Simulation summary

[PBEsol, from the optical spectrum] NiSr7Ge (P-6m2), wavelength: 633, thickness: 10: plasma frequency ω_p of the free electrons = 2.17 eV
[r2SCAN+rVV10, from the optical spectrum] Lu3H2Br4 (P-3m1): plasma frequency ω_p of the free electrons = 2.66 eV
[r2SCAN, from the optical spectrum] GaMo8Hf (R-3m), wavelength: 633, thickness: 10: plasma frequency ω_p of the free electrons = 3.65 eV
[r2SCAN, from the optical spectrum] NbTaS (P4/nmm), wavelength: 633, thickness: 10: plasma frequency ω_p of the free electrons = 3.39 eV
[r2SCAN, from the optical spectrum] SnPt3Mg3Sb2 (Imm2): plasma frequency ω_p of the free electrons = 5.71 eV
[r2SCAN, from the optical spectrum] PtSbS (P2_13): plasma frequency ω_p of the free electrons = 2.64 eV
[r2SCAN, from the optical spectrum] PtBiS (Imma): plasma frequency ω_p of the free electrons = 6.12 eV
[PBE, from the optical spectrum] Ni3GaAl3Si2 (I-4m2), wavelength: 633, thickness: 10: plasma frequency ω_p of the free electrons = 6.73 eV
[r2SCAN, from the optical spectrum] Ga4Al6Sn (Immm), wavelength: 633, thickness: 10: plasma frequency ω_p of the free electrons = 9.16 eV
[PBEsol, from the optical spectrum] CdCaLi (Imma), wavelength: 633, thickness: 10: plasma frequency ω_p of the free electrons = 5.19 eV
[PBEsol, from the optical spectrum] GaAuTa6 (Pm-3), wavelength: 633, thickness: 10: plasma frequency ω_p of the free electrons = 3.81 eV
[r2SCAN+rVV10, from the optical spectrum] Hg3I (P-62m): plasma frequency ω_p of the free electrons = 4.94 eV
[r2SCAN, from the optical spectrum] Th2BiY2O6 (I4/mmm): plasma frequency ω_p of the free electrons = 3.38 eV
[r2SCAN+rVV10, from the optical spectrum] TaNI (Pmmn): plasma frequency ω_p of the free electrons = 3.47 eV
[r2SCAN, from the optical spectrum] Ga4Pt4K (I422): plasma frequency ω_p of the free electrons = 5.30 eV
[r2SCAN, from the optical spectrum] AlLi2Ge3 (P-4m2): plasma frequency ω_p of the free electrons = 4.02 eV